Within rev-vdW-DF2, atomic I adsorbed on Ru(0001) precovered with 1.3 dmpd per nm² (1.59 nm² cell, dmpd: 2,4-dimethylpentadienyl) is found to have an adsorbate net charge from Bader charge analysis of -0.22 e, a work function shift upon adsorption of -0.07 eV and a maximum harmonic vibrational wavenumber of the adsorbate of 123 cm^-1.